Formula, Space group, Case, Method, Result, lab value
Sn3Te2Se, P-3m1, -, DFT (PBEsol), density 6.497 g/cm³; mean distance to the nearest neighbour 3.065 Å; lattice constant a 4.372 Å; lattice constant c 10.66 Å; mean distance from the Sn site to its 6 nearest neighbours 3.088 Å, -
NaHTe, C2, -, DFT (PBEsol), density 2.747 g/cm³; mean distance to the nearest neighbour 2.170 Å; lattice constant a 6.682 Å; lattice constant b 6.737 Å; lattice constant c 8.146 Å; β of the conventional cell 91.34 °, -
CaGeO3, R-3, -, r2SCAN meta-GGA, density 4.610 g/cm³; mean distance to the nearest neighbour 1.961 Å; lattice constant a 5.146 Å; lattice constant c 15.14 Å; mean distance from the Ge site to its 6 nearest neighbours 1.921 Å, "CaGeO3 (perovskite, Pnma): density 5.17 g/cm³"
MgLa3N, Pm-3m, -, r2SCAN meta-GGA, density 5.431 g/cm³; mean distance to the nearest neighbour 2.805 Å; lattice constant a 5.182 Å; mean distance from the La site to its 2 nearest neighbours 2.591 Å, -
BeCd2ZnSe4, R3m, -, r2SCAN meta-GGA, density 5.261 g/cm³; mean distance to the nearest neighbour 2.445 Å; lattice constant a 4.063 Å; lattice constant c 40.73 Å; mean distance from the Se site to its first shell of neighbours 2.495 Å, -
ordered Rb0.5K0.5LiTe, P4mm, -, r2SCAN meta-GGA, density 3.469 g/cm³; mean distance to the nearest neighbour 3.113 Å; lattice constant a 4.896 Å; lattice constant c 7.859 Å; mean distance from the Te site to its 4 nearest neighbours 2.876 Å, -
ordered HfS2Br0.5Cl1.5, P1, -, HSE06+D3, density 4.537 g/cm³; mean distance to the nearest neighbour 2.352 Å; lattice constant a 6.437 Å; lattice constant b 6.681 Å; lattice constant c 7.230 Å; mean distance from Br to its 2 nearest neighbours 2.716 Å, -
D022 HfAl3, -, -, r2SCAN meta-GGA, density 6.328 g/cm³; mean distance to the nearest neighbour 2.774 Å; lattice constant a 3.923 Å; lattice constant c 8.847 Å; mean distance from the Hf site to its 12 nearest neighbours 2.896 Å, "a = 3.893, c = 8.925 Å (D022)"
LiZrNO, Pmmn, -, DFT (PBEsol), density 4.941 g/cm³; mean distance to the nearest neighbour 2.142 Å; lattice constant a 3.200 Å; lattice constant b 4.302 Å; lattice constant c 6.258 Å; mean distance from the Zr site to its 6 nearest neighbours 2.167 Å, -
Sc6Zn2AlIn3, I4mm, -, r2SCAN meta-GGA, density 5.211 g/cm³; mean distance to the nearest neighbour 2.952 Å; lattice constant a 4.780 Å; lattice constant c 21.53 Å; mean distance from Al to its 14 nearest neighbours 3.202 Å; mean distance from In to its 14 nearest neighbours 3.235 Å, -
full-Heusler CrCo2Al, -, -1% equibiaxial strain in (001), r2SCAN meta-GGA, density 7.250 g/cm³; mean distance to the nearest neighbour 2.447 Å; shortest distance from Co to its first shell of neighbours 2.447 Å; longest distance from Co to its first shell of neighbours 2.447 Å; strain normal to the (001) plane 1.178 %, -
Y2S3, P-3m1, -, DFT (PBEsol), density 4.032 g/cm³; mean distance to the nearest neighbour 2.700 Å; lattice constant a 4.299 Å; lattice constant c 7.048 Å; mean distance from the S site to its first shell of neighbours 2.814 Å, Y2S3 (P21/m): density 3.82 g/cm³